{"formula": "ordered Ga0.75Al0.25P", "sg": "P-1", "xc": "r2SCAN", "a-axis length [angstrom]": 3.848, "lattice parameter b [angstrom]": 6.662, "c-axis length [angstrom]": 13.01}
{"formula": "(11-20)-oriented PdNi3GeSi surface", "sg": "P3m1", "case": "slab thickness = 5.9 Å", "xc": "AM05", "electron work function [eV]": 4.59}
{"formula": "Ba2Ir2SnSi", "sg": "P4mm", "case": "Ge substituting for Sn, 1 in 4", "xc": "r2SCAN", "remark": "doubtful: it includes the strain energy of another functional's geometry", "substitution energy [eV]": -0.74}
{"formula": "Zn2In2S5", "sg": "R3m", "case": "atomically thin sheet, 1L", "xc": "rev-vdW-DF2", "mean nearest-neighbour distance [angstrom]": 2.403, "thickness excluding van der Waals radii [angstrom]": 12.73, "a-axis length [angstrom]": 3.877}
{"formula": "La2Si2O7 (lanthanum pyrosilicate)", "sg": "C2/m", "case": "(110) facet, slab thickness = 17.0 Å", "xc": "r²SCAN+D4", "computed bandgap energy [eV]": 4.60}
{"formula": "(11-20)-oriented Co3Pd3Ni surface", "sg": "R3m", "case": "slab thickness = 5.2 Å", "xc": "EAM (force field)", "surface energy σ [J m-2]": 1.88}
{"formula": "La2NiZnO6", "sg": "C2/m", "case": "neutral lanthanum vacancy, 40-atom host supercell", "xc": "MS-PBEl", "max. atomic spin moment ms [μB]": 0.509}
{"formula": "(010)-oriented GaAl2B2N5 surface", "sg": "Imm2", "case": "slab thickness = 14.3 Å", "xc": "LDA", "remark": "doubtful: it includes the strain energy of another functional's geometry", "surface energy σ [J m-2]": 3.07}
{"formula": "NbW2MoS8", "sg": "Pm", "xc": "HSE06+D3(BJ)", "D(E) averaged from about 0.4 eV below to about 0.4 eV above EF [states/eV per atom]": 0.200}
{"formula": "Ca2Nb2O7 (calcium pyroniobate)", "sg": "C2/m", "case": "(110) facet, slab thickness = 16.4 Å", "xc": "PBEsol", "CBM depth below vacuum [eV]": 2.97}
{"formula": "MgTe (magnesium telluride)", "sg": "R-3m", "case": "neutral interstitial helium, magnesium-rich, 28 atoms/cell", "xc": "r²SCAN+rVV10", "remark": "doubtful: it includes the strain energy of another functional's geometry", "E_form [eV]": 0.30}
{"formula": "Ni2In3", "sg": "P-3m1", "xc": "mBEEF", "D(E) averaged from about 0.4 eV below to about 0.4 eV above EF [states/eV per atom]": 0.328}
{"formula": "CdSnPAs", "sg": "I212121", "case": "antimony dopant on an arsenic site, sublattice concentration 1/8", "xc": "r²SCAN+SOC", "remark": "doubtful: it includes the strain energy of another functional's geometry", "substitution energy [eV]": 0.47}
{"formula": "TaRh6Pt5", "sg": "Cmmm", "case": "neutral Pt vacancy (site 2 of 3), 36-atom cell", "xc": "PBEsol", "D(E) averaged from about 0.4 eV below to about 0.4 eV above EF [states/eV per atom]": 1.152}
{"formula": "LiRhF6", "sg": "R-3", "case": "Ir substituting for Rh, 1 in 4", "xc": "PBEsol", "remark": "doubtful: the run may have ended in a false, metastable or unconverged electronic or spin state", "D(E) averaged from about 0.4 eV below to about 0.4 eV above EF [states/eV per atom]": 0.641, "near-EF spin polarization [%]": -50.51, "total spin moment ms of the cell [μB]": 5.78, "max. atomic spin moment ms [μB]": 1.110}
{"formula": "Nb2Mo2AlC3", "sg": "P63/mmc", "case": "tungsten dopant on a molybdenum site, W doping level: 25%", "xc": "PBEsol", "D(E) averaged from about 0.4 eV below to about 0.4 eV above EF [states/eV per atom]": 0.462}
{"formula": "ScCu2Si", "sg": "Cmcm", "case": "neutral copper vacancy, 32-atom supercell, elemental reference states", "xc": "SevenNet-0 (machine-learned potential)", "E_form [eV]": 0.95}
{"formula": "In6GaAs7", "sg": "I-4m2", "case": "neutral arsenic vacancy (site 2 of 4), 28-atom supercell, elemental reference states", "xc": "r2SCAN", "E_form [eV]": 2.82}
{"formula": "Ba3ScNb2O9", "sg": "P-3m1", "case": "cesium dopant on a barium site (site 2 of 2), sublattice concentration 1/6", "xc": "rev-vdW-DF2", "remark": "doubtful: it includes the strain energy of another functional's geometry", "substitution energy [eV]": 2.48}
{"formula": "Sc3Rh2In4", "sg": "P-6", "case": "cadmium dopant on an indium site (12-fold site), sublattice concentration 1/12", "xc": "PBEsol", "D(E) averaged from about 0.4 eV below to about 0.4 eV above EF [states/eV per atom]": 0.554}
{"formula": "pseudobrookite-type ferrous dititanate", "case": "neutral iron vacancy, 48-atom supercell, elemental reference states", "xc": "r2SCAN", "E_form [eV]": 0.66}
{"formula": "Ti2CF2", "case": "neutral carbon vacancy in a sheet, 45-atom supercell, elemental reference states", "xc": "LDA", "remark": "doubtful: it includes the strain energy of another functional's geometry", "E_form [eV]": 3.21}
{"formula": "Zr2Ti2CrN5", "sg": "I4mm", "case": "neutral zirconium vacancy (site 2 of 2), 50-atom supercell, elemental reference states", "xc": "r2SCAN", "remark": "not the ground state", "E_form [eV]": 2.45}
{"formula": "Sr4Ti4O11", "sg": "Pmm2", "xc": "PBEsol+DMFT", "largest lasting magnetic moment of any d shell in the paramagnetic regime [μB]": 0.194, "largest unscreened (instantaneous) d-shell local moment [μB]": 1.275}
{"formula": "CaAg6Ga4", "sg": "P-6m2", "case": "tin dopant on a gallium site (9-fold site), sublattice concentration 1/12", "xc": "MS1", "remark": "doubtful: it includes the strain energy of another functional's geometry", "substitution energy [eV]": 0.34}
{"formula": "Zr2CuAg3Si4", "sg": "C222", "xc": "r2SCAN", "atomic volume [Å3/atom]": 16.3}
{"formula": "Mo5Ge3", "sg": "C2/c", "case": "Re substituting for Mo (6-fold site), 1 in 20", "xc": "PBEsol", "D(E) averaged from about 0.4 eV below to about 0.4 eV above EF [states/eV per atom]": 0.712}
{"formula": "CdZn3Te4", "sg": "R3m", "case": "(11-20) surface, 6.5 Å film", "xc": "PBEsol+D3", "CBM depth below vacuum [eV]": 3.46}
{"formula": "In2HfO5", "sg": "Cmcm", "case": "(001) surface, 10.7 Å film", "xc": "GW (G0W0@PBEsol)", "computed bandgap energy [eV]": 3.92}
{"formula": "Ta2BP", "sg": "P63/mmc", "case": "neutral phosphorus vacancy, 32-atom host supercell", "xc": "r²SCAN-L", "D(E) averaged from about 0.4 eV below to about 0.4 eV above EF [states/eV per atom]": 0.281}
{"formula": "Mg2ZnCoF8", "sg": "P-1", "xc": "LDA+U", "total magnetic moment per atom [μ_B/atom]": 0.25}
{"formula": "CoPt", "sg": "P4/nmm", "xc": "MEAM (force field)", "bulk modulus K [GPa]": 232}